Calculated properties

HSE06 hybrid DFT gives sulvanite-type Cu3TaS4 (P-43m) a computed band gap Eg of 2.9 eV. As measured, it has a band gap of 2.75 eV (sulvanite).